Calculated properties

AgInTe2 in R-3m, neutral Te-on-Ag antisite, 28-atom cell by r²SCAN → average outward relaxation of the first-neighbor shell around the defect 0.067 angstrom, maximum host-atom displacement 0.111 angstrom
MgCuSb in No. 119, neutral copper-on-antimony antisite (Cu_Sb), (001)-oriented, in-plane biaxial strain of -1.5%, supercell size 24 atoms by GGA-PBEsol → average outward relaxation of the first-neighbor shell around the defect -0.002 angstrom, maximum host-atom displacement 0.126 angstrom
InGaAl₂N₄ in No. 6, neutral aluminum-on-gallium antisite (Al_Ga), simulation box of 32 atoms by GGA-PBE → average outward relaxation of the first-neighbor shell around the defect -0.055 angstrom, maximum host-atom displacement 0.061 angstrom
CSi₅ in No. 156, neutral silicon vacancy (V_Si) (site 1 of 5), simulation box of 24 atoms by GGA-PBEsol → average outward relaxation of the first-neighbor shell around the defect -0.379 angstrom, maximum host-atom displacement 0.447 angstrom
Al13Os4 in P-1, neutral Os-on-Al antisite (site 5 of 7), 34-atom cell by GGA-PBE → average outward relaxation of the first-neighbor shell around the defect -0.042 angstrom, maximum host-atom displacement 0.152 angstrom
ordered Cd₀.₅Zn₀.₅S in No. 156, neutral sulfur vacancy (V_S) (next to 1 Cd and 3 Zn), simulation box of 32 atoms by GGA-PBEsol → average outward relaxation of the first-neighbor shell around the defect -0.178 angstrom, maximum host-atom displacement 0.974 angstrom
ordered Ta₀.₅Nb₀.₅N in No. 187, neutral tantalum-on-niobium antisite (Ta_Nb), simulation box of 36 atoms by GGA-PBEsol → average outward relaxation of the first-neighbor shell around the defect -0.012 angstrom, maximum host-atom displacement 0.013 angstrom
MgCdHgZnTe₄ in No. 82, neutral cadmium vacancy (V_Cd), simulation box of 32 atoms by DFT-LDA → average outward relaxation of the first-neighbor shell around the defect -0.316 angstrom, maximum host-atom displacement 0.317 angstrom
Sr₄Pt₃AuAs₄ in No. 25, neutral arsenic vacancy (V_As) (site 3 of 4), simulation box of 24 atoms by GGA-PBE → average outward relaxation of the first-neighbor shell around the defect 0.060 angstrom, maximum host-atom displacement 0.179 angstrom
AlIn3SbAs3 in R3m, neutral Sb-on-Al antisite, 32-atom cell by GGA-PBEsol → average outward relaxation of the first-neighbor shell around the defect 0.226 angstrom, maximum host-atom displacement 0.331 angstrom
SnGe3Si2N8 in R3m, neutral Ge vacancy, 28-atom cell by GGA-PBEsol → average outward relaxation of the first-neighbor shell around the defect 0.143 angstrom, maximum host-atom displacement 0.279 angstrom
ZrSSe in No. 186, neutral selenium-on-zirconium antisite (Se_Zr), simulation box of 24 atoms by PBE+D3(BJ) → average outward relaxation of the first-neighbor shell around the defect 0.079 angstrom, maximum host-atom displacement 0.205 angstrom